Simulation summary

Within r2SCAN meta-GGA, CsLi2Mn3Sn3 [Cmmm] is found to have a magnetization M of 0.55 μB per atom.
Within r2SCAN meta-GGA, LiLaAl3 [I4mm] is found to have a magnetization M of 0.00 μB per atom.
Within r2SCAN meta-GGA, K2(BF4)F [P-421m] is found to have a magnetization M of 0.00 μB per atom.
Within r2SCAN meta-GGA, Sm4ThCo2B6 [R-3m] (remark: 4f moments left out) is found to have a magnetization M of 0.00 μB per atom.
(S6)(NH3) [P1] was studied in rev-vdW-DF2, where its magnetization M equals 0.00 μB per atom.
Within r2SCAN meta-GGA, MgThS3 [Pnma] is found to have a magnetization M of 0.00 μB per atom.
Within r2SCAN meta-GGA, Ti2RuOs4Ge3 [R-3m] is found to have a magnetization M of 0.00 μB per atom.
α-quartz GeO2 [P3221] was studied in DFT (PBE), where its magnetization M equals 0.00 μB per atom.
Within r2SCAN meta-GGA, Sr2EuSbO6 [Fm-3m] (remark: the magnetic order is undecided) is found to have a magnetization M of 0.60 μB per atom.
K2C3O7 [C2] was studied in DFT (PBEsol), where its magnetization M equals 0.00 μB per atom.
RbCoO2 [Cmcm] was studied in r2SCAN+rVV10, where its magnetization M equals 0.00 μB per atom.
Li3Fe5S8 [Pm] was studied in r2SCAN meta-GGA (remark: the magnetic order is undecided), where its magnetization M equals 0.00 μB per atom.
KHSO4·H2O [P1] was studied in r2SCAN+rVV10, where its magnetization M equals 0.00 μB per atom.
Within r2SCAN+rVV10, Rb2LiYBr6 elpasolite [Fm-3m] is found to have a magnetization M of 0.00 μB per atom.
Ba3Cr2O8 [R-3m] was studied in DFT (PBE), where its magnetization M equals 0.15 μB per atom.
Within DFT (PBE), CuBe2BS4 [Pmn2_1] is found to have a magnetization M of 0.00 μB per atom.